DFT results

We ran rev-vdW-DF2 on a sheet of WMoO6 in Pm (1 layer) and found that its calculated electronic band gap is 1.16 eV.
When Ga substituting for Si (site 4 of 7) in SnSi7C4Ge4 in P3m1 (14.3% Ga) is calculated with GFN1-xTB (tight binding), the near-Fermi-level density of states (DOS, window half-width ≈ 0.4 eV) is 0.176 states/eV per atom.
When GeSiN$_{2}$O in #9 is calculated with DFT (PBE), the ΔH$_{f}$ is -1.03 eV per atom.
We ran MS2 on the (0 0 1) facet of ordered GaP$_{0.5}$As$_{0.5}$ in #12 (t$_{film}$ = 13.4 Å) and found that its work function Φ is 4.42 eV.
We ran PET-OMat-S (machine-learned potential) on a neutral tellurium-on-mercury antisite (site 2 of 2) in ZnCd$_{2}$Hg$_{3}$S$_{3}$Te$_{3}$ in #8 (36-atom supercell, elemental reference states) and found that its formation energy E$_{f}$ is 1.37 eV.
When CsLiBrCl in P4/nmm is calculated with revPBE+D3(BJ), the ΔH$_{f}$ is -2.01 eV per atom.
We ran WC on the scandium tantalum oxide Sc$_{3}$TaO$_{7}$ in #20 (remark: doubtful: it includes the strain energy of another functional's geometry) and found that its ΔH$_{f}$ is -3.55 eV per atom.
When L10-ordered MnGa is calculated with DFT (PBE), the near-Fermi-level density of states (DOS, window half-width ≈ 0.2 eV) is 0.458 states/eV per atom, the average Fermi velocity is 5.267 10⁵ m/s, the electron spin polarization in an energy window around E$_{F}$ is -25.67 % and the highest spin moment of any atom is 2.450 μB.
When a gallium atom occupying an aluminum lattice site (4-fold site) in theta-aluminum(III) oxide in #12 (1 of 12 replaced) is calculated with DFT-LDA, the lattice constant a is 11.75 Å, the unit-cell parameter b is 2.906 Å, the cell parameter along the c axis is 5.612 Å, the average distance from the impurity site to the 4 nearest atoms is 1.822 Å and the volume change per atom is 0.790 %.
We ran DFT (PBEsol) on the (1 1 0) facet of CsCl-type ruthenium monoaluminide (t$_{film}$ = 6.4 Å) (remark: doubtful: it includes the strain energy of another functional's geometry) and found that its surface energy is 2.51 J/m^2.
When ordered In$_{0.8}$Al$_{0.2}$P$_{0.8}$As$_{0.2}$ in #8 is calculated with B3LYP, the calculated electronic band gap is 1.80 eV.
We ran r²SCAN+D3(BJ) on a nitrogen atom occupying a sulfur lattice site (site 2 of 3) in SnSSe in #156 (1 of 12 replaced) and found that its net μ$_{spin}$ per cell is 1 μB and its highest spin moment of any atom is 0.737 μB.
When a neutral lithium vacancy defect in lithium iron arsenide in #129 (24-atom host supercell) is calculated with DFT (PBEsol), the near-Fermi-level density of states (DOS, window half-width ≈ 0.4 eV) is 0.635 states/eV per atom, the electron spin polarization in an energy window around E$_{F}$ is -34.12 %, the net μ$_{spin}$ per cell is 3.24 μB and the highest spin moment of any atom is 0.802 μB.
We ran DFT-LDA on Ga$_{6}$Te$_{4}$SeS in #8 and found that its orientationally averaged effective hole mass (harmonic average) is 0.393 m0.
We ran r2SCAN meta-GGA on the (0 1 0) facet of lead tin sulfide PbSnS$_{2}$ in #38 (t$_{film}$ = 6.1 Å) and found that its surface energy is 0.45 J/m^2.
We ran r2SCAN meta-GGA on the (0 0 1) facet of γ-tin difluoride in #92 (t$_{film}$ = 8.2 Å) and found that its calculated electronic band gap is 3.94 eV.